{"compound": "Hf2Ta3VC6", "space_group": "C2/m", "system": "(100) surface, 9.4 Å film", "method": "r²SCAN+SOC", "density of states within about 0.2 eV of the Fermi energy [states/eV per atom]": 0.419}
{"compound": "Ag-Sn compound AgSn5", "space_group": "Fmmm", "system": "neutral Sn-on-Ag antisite defect (SnAg), supercell of 24 atoms", "method": "GGA-PBEsol", "mean radial displacement of the defect's first coordination shell (positive outward) [angstrom]": 0.186, "max. displacement of host atoms [angstrom]": 0.303}
{"compound": "ordered Sn0.4Ge0.2Si0.4", "space_group": "C2/m", "method": "r²SCAN", "bulk modulus B [GPa]": 64}
{"compound": "barium hafnium selenide (Ba2HfSe4)", "space_group": "P21/m", "system": "neutral Li at an interstitial site (Li_i), 28-atom simulation cell, with respect to the elemental phases", "method": "GGA-PBEsol", "E_form [eV]": -0.39}
{"compound": "gallium aluminum phosphide (Ga2Al5P7)", "space_group": "Imm2", "system": "neutral interstitial Al (Al_i), supercell of 28 atoms", "method": "HSE", "theoretical largest spacing between adjacent energy levels near the Fermi level [eV]": 1.203, "theoretical HOMO-LUMO energy gap ΔEHL [eV]": 0.000}
{"compound": "Cd2Zn4SeTe5", "space_group": "P3m1", "system": "neutral vacancy on the Cd sublattice (VCd) (site 2 of 2), 36-atom simulation cell, with respect to the elemental phases", "method": "r²SCAN", "E_form [eV]": 2.21}
{"compound": "WMn4Al", "space_group": "F-43m", "system": "Mo substituting for Mn, 1 in 16", "method": "MACE-MPA-0 (machine-learned potential)", "ΔE_sub [eV]": 0.94}
{"compound": "(11-20)-oriented ordered InP0.75As0.25 surface", "space_group": "P3m1", "system": "6.3-Å-thick slab", "method": "HSE", "theoretical min. direct gap [eV]": 1.903}